Simulation summary

tetragonal CdO$_{4}$Sn$_{3}$ (P4mm), in the unit cell of MgSn$_{3}$O$_{4}$
functional: r2SCAN+rVV10
density of states within about 0.4 eV of the Fermi energy: 0.131 states/eV per atom

Ru4Fe2NiAl7 (C2/m)
functional: MS-B86bl
density of states within about 0.4 eV of the Fermi energy: 0.428 states/eV per atom
spin polarization ratio near the Fermi energy: -44.33 %
highest spin magnetic moment among all atomic sites: 1.552 Bohr magnetons

cubic Co$_{4}$NbTi (F$\bar{4}$3m)
functional: DFT-PBEsol
density of states within about 0.4 eV of the Fermi energy: 1.447 states/eV per atom
spin polarization ratio near the Fermi energy: -6.01 %
highest spin magnetic moment among all atomic sites: 0.258 Bohr magnetons

rhombohedral Al$_{10}$TaTi (R$\bar{3}$), (11$\bar{2}$0) in-plane biaxial strain of -1%
functional: DFT (LDA)
density of states within about 0.4 eV of the Fermi energy: 0.450 states/eV per atom

Au2Cu (Cmcm)
functional: LAK
density of states within about 0.4 eV of the Fermi energy: 0.263 states/eV per atom

Ba2SrCu3As3 (R32), R32 order with 67% unlike pairs
functional: TM
density of states within about 0.4 eV of the Fermi energy: 0.298 states/eV per atom

triclinic AgMgSe$_{4}$Zn$_{2}$ (P1)
functional: rVV10
density of states within about 0.4 eV of the Fermi energy: 0.424 states/eV per atom

Co4CuSe8 (F-43m), +1% biaxial strain in the (111) plane, other dimensions held
functional: DFT (LDA)
density of states within about 0.4 eV of the Fermi energy: 0.676 states/eV per atom

trigonal FeOsSe$_{6}$Sr (P$\bar{3}$1m)
functional: DFT-PBEsol
remark: not the ground state
density of states within about 0.4 eV of the Fermi energy: 0.613 states/eV per atom
spin polarization ratio near the Fermi energy: 2.18 %

hexagonal AlB$_{4}$Ti (P6/mmm), (11$\bar{2}$0) in-plane biaxial strain of +1.5%
functional: DFT (r2SCAN)
density of states within about 0.4 eV of the Fermi energy: 0.195 states/eV per atom
E(ε) − E(0): 6.500 meV/atom
mean in-plane stress σ$_{∥}$ (positive = tensile): 8.068 GPa

trigonal Al$_{2}$BN$_{2}$P (P3m1)
functional: HSEsol
density of states within about 0.4 eV of the Fermi energy: 0.099 states/eV per atom

orthorhombic Mo$_{6}$NbTa$_{5}$ (Immm), under 6 GPa pressure
functional: DFT (r2SCAN)
density of states within about 0.4 eV of the Fermi energy: 0.689 states/eV per atom